Simulation summary

According to r2SCAN-D4//ωB97X-D3(BJ), the gas-phase dissociation TaCl5 → TaCl4 + Cl (remark: not checked against measurements) has a 0 K bond dissociation energy of 3.77 eV.
At the PBE0-D3(BJ)//ωB97X-D3(BJ) level, the gas-phase dissociation B(vinyl)Cl2 → B(vinyl)Cl + Cl (remark: not checked against measurements) shows a 0 K bond dissociation energy of 5.14 eV.
At the r2SCAN-D4//ωB97X-D3(BJ) level, cleavage of the ScBr(NH2)–Br bond in gas-phase ScBr2(NH2) (remark: not checked against measurements) shows a 0 K bond dissociation energy of 4.79 eV.
According to r2SCAN-D4//ωB97X-D3(BJ), the gas-phase dissociation ScCp3 → ScCp2 + Cp (remark: not checked against measurements) has a 0 K bond dissociation energy of 2.93 eV.